Calculated properties

crystal	space group	theory	Allen–Dynes log-average phonon frequency (0.1 holes/atom, r2SCAN) [meV]
La₃N₂Sb	Pmmn	r2SCAN meta-GGA	8.9